First-principles data

According to r2SCAN on HSE06 geometries, the V_O–B_Si pair in alpha-quartz SiO2 (charge 0, spin 1/2, about C1 symmetry, nucleus: O with 1 B at 1.36 Å and 1 Si at 1.61 Å, 3.95 Å from the atom with the most spin) (remark: in a test radical the isotropic part was over 25% off the all-electron value) has an isotropic ¹⁷O hyperfine coupling a of -4.60 MHz and an axial ¹⁷O hyperfine coupling b (A∥ = a + 2b) of -1.24 MHz.